Calculated properties

| Compound | System | Functional | Remark | N 1s binding energy (referenced to the vacuum level of the adsorbate-free surface, calibrated to one measured line) [eV] |
|---|---|---|---|---|
| aminated m-HfO2(001) with 3.8 bridging NH2/nm² and 3.8 bridging OH/nm² | surface N atom (bonded to 2 H and 2 Hf, and to Hf of the adsorbate; donating an H bond to Cl; 0.1 Å above the adsorbate-free surface's top heavy atom) beside intact adsorbed HfCl4, surface coverage 0.95 nm⁻² | r²SCAN ΔSCF on r²SCAN+rVV10 geometries | its lab check passed, but had no case like this; the surface is metastable, as it has a lower form | 402.32 |